{"formula": "InKTe2", "sg": "I4/mcm", "case": "(100) facet, 8.6 Å thick layer", "xc": "r²SCAN", "valence band maximum below the vacuum level [eV]": 5.70}
{"formula": "NiCo2FeB4", "sg": "Pm", "case": "C substitutional on B (site 3 of 4), 1 out of 16", "xc": "BLYP", "remark": "doubtful: it includes the strain energy of another functional's geometry", "substitution energy E_sub [eV]": 1.99}
{"formula": "La4PSb2As", "sg": "Cmmm", "xc": "r²SCAN", "near-Fermi-level density of states (DOS, window half-width ≈ 0.4 eV) [states/eV per atom]": 0.109, "alloy formation enthalpy from the Cmmm parent compounds La4PAs3 and La4PSb3 [meV atom⁻¹]": 45.77}
{"formula": "Al2GaIn3P6", "sg": "Pm", "case": "neutral Al vacancy (site 2 of 2), 24-atom cell, chemical potentials of the pure elements", "xc": "revTPSS", "remark": "doubtful: it includes the strain energy of another functional's geometry", "formation energy E_f [eV]": 4.68}
{"formula": "Bi2Ni", "sg": "Pa-3", "case": "(001) facet, 9.7 Å thick layer", "xc": "r²SCAN", "surface energy γ [J/m2]": 0.36}
{"formula": "Ga5Cu2Ba", "sg": "Immm", "case": "(010) facet, 14.2 Å thick layer", "xc": "HSE", "near-Fermi-level density of states (DOS, window half-width ≈ 0.2 eV) [states/eV per atom]": 0.244}
{"formula": "Al2AgMn", "sg": "P4/mmm", "xc": "LDA", "remark": "doubtful: it includes the strain energy of another functional's geometry", "enthalpy of formation [eV atom⁻¹]": -0.11}
{"formula": "In5CoYb", "sg": "P4/mmm", "case": "neutral Yb vacancy, 28-atom supercell", "xc": "HSE", "remark": "doubtful", "near-Fermi-level density of states (DOS, window half-width ≈ 0.4 eV) [states/eV per atom]": 0.395}
{"formula": "Pb3AgLa5", "sg": "P6_3/mcm", "case": "Sr substitutional on La (14-fold site), 1 out of 20", "xc": "GGA-PBEsol", "near-Fermi-level density of states (DOS, window half-width ≈ 0.4 eV) [states/eV per atom]": 0.979}
{"formula": "Cu3NiSc4", "sg": "P4/mmm", "xc": "PET-OMat-S (machine-learned potential)", "lowest optical-branch frequency at the BZ center (negative for an imaginary mode) [cm^-1]": 70.48}
{"formula": "Zn2CdRb2S4", "sg": "C2/m", "xc": "PET-OMat-S+D3(BJ) (machine-learned potential)", "enthalpy of formation [eV atom⁻¹]": -1.00}
{"formula": "W6Mo2Nb2Ta", "sg": "Cm", "xc": "r²SCAN", "theoretical band gap [eV]": 0.00}
{"formula": "Ag6Al", "sg": "C2/m", "case": "(001) surface, 18.8 Å film", "xc": "HSE", "near-Fermi-level density of states (DOS, window half-width ≈ 0.2 eV) [states/eV per atom]": 0.245}
{"formula": "Mo4WN5", "sg": "P-6m2", "case": "P substitutional on N (site 3 of 3), 1 out of 20", "xc": "r²SCAN", "substitution energy E_sub [eV]": 1.14}
{"formula": "AlCuAg2Sc4", "sg": "R-3m", "xc": "GGA-PBEsol", "B0 [GPa]": 91}
{"formula": "Al6PtSr", "sg": "P4/mmm", "case": "neutral Sr vacancy, 32-atom supercell", "xc": "vdW-DF-C09", "near-Fermi-level density of states (DOS, window half-width ≈ 0.4 eV) [states/eV per atom]": 0.323}